Calculations on orthorhombic WCoRu [No. 46] with r2SCAN yield a tungsten 5d occupation number per atom of 4.9, a normalized first moment of the occupied W 5d projected density of states about E_F of -3.25 eV, a cobalt 3d occupation number per atom of 7.8, a normalized first moment of the occupied Co 3d projected density of states about E_F of -2.54 eV, a ruthenium 4d occupation number per atom of 7.3 and a normalized first moment of the occupied Ru 4d projected density of states about E_F of -3.07 eV.

Calculations on orthorhombic Zn₅Te₄S [No. 44] with r2SCAN + spin-orbit coupling yield a spin splitting of the valence band of 1 meV, a valence-band spin-splitting strength α_v of 0.18 eV Å, a conduction-electron spin splitting of 1 meV and a linear spin-splitting coefficient of the conduction band of 0.15 eV Å.

Calculations on tetragonal BaSrGa [No. 107] with r2SCAN+rVV10 yield a R at λ = 450 nm of 49 %, a R at λ = 550 nm of 56 %, a R at λ = 633 nm of 57 % and a R at λ = 650 nm of 57 %.

With r2SCAN, we obtain for LiSrCuO2 [P2/c] an electron effective mass along an axis tilted 12 degrees from [101] of 0.39 m₀, an electron effective mass along an axis tilted 9 degrees from [10−1] of 0.94 m₀ and a conduction-band effective mass along b of 1.1 m₀.

Calculations on Rb2IClF6 [P1] with r2SCAN yield an average QTAIM charge of Rb of 0.91 e, an average QTAIM charge of I of 3.10 e, an average QTAIM charge of Cl of -0.76 e and an average QTAIM charge of F of -0.69 e.

With r2SCAN + spin-orbit coupling, we obtain for β-gallium(III) nitride a spin-orbit split-off energy of 0.010 eV, a spin splitting of the valence band of 0.00 meV and a conduction-electron spin splitting of 0.00 meV.

With r2SCAN, we obtain for tetragonal GdIrSi₃ [No. 107] a gadolinium 5d occupation number per atom of 2.2, a normalized first moment of the occupied Gd 5d projected density of states about E_F of -3.53 eV, a gadolinium 4f occupation number per atom of 7.1, a normalized first moment of the occupied Gd 4f projected density of states about E_F of -5.54 eV, an iridium 5d occupation number per atom of 8.1 and a normalized first moment of the occupied Ir 5d projected density of states about E_F of -4.06 eV.

With r2SCAN+rVV10, we obtain for orthorhombic NbSbTe₄ [No. 36] a density of states at the Fermi energy of 0.22 per eV per atom.